First-principles data

| formula | symmetry | system | method | remark | maximum zone-center phonon frequency (no LO-TO splitting) [cm⁻¹] | measured |
|---|---|---|---|---|---|---|
| Ti3Sn | Pm-3m | +1% uniaxial strain along [111] | DFT-HSE06 | without LO-TO splitting | 261 | - |
| Al4PAs2Sb | P-42m | - | PET-OMAD-S (machine-learned potential) | without LO-TO splitting | 383 | - |
| Ti2NbW3N6 | R3 | - | PET-OMat-S (machine-learned potential) | without LO-TO splitting | 603 | - |
| Li3Cl2At | Imm2 | - | DFT-r2SCAN | without LO-TO splitting | 376 | - |
| TiRuCoGa | F-43m | - | DFT-PBEsol | without LO-TO splitting | 258 | - |
| MgCd2WO6 | R3 | on the lattice of MgZn2WO6 | DFT-PBEsol | without LO-TO splitting | 873 | - |
| TiCr2Mn | F-43m | - | DFT-PBEsol | without LO-TO splitting | 327 | - |
| MgHg2S3 | Cc | - | DFT-PBEsol | without LO-TO splitting | 344 | - |
| NaGaGe | P63/mmc | - | SevenNet-l3i5 (machine-learned potential) | without LO-TO splitting | 246 | - |
| InGa2AlSb2As2 | Cm | -1% [001] uniaxial strain | SevenNet-0 (machine-learned potential) | without LO-TO splitting | 299 | - |
| rock-salt TlBr | - | - | optB88-vdW | without LO-TO splitting | 67 | TlBr (Pm-3m): zone-centre TO phonon = 43 cm⁻¹ (table mostly at 300 K) |
| Al4As3Bi | P-43m | - | DFT-r2SCAN | without LO-TO splitting | 387 | - |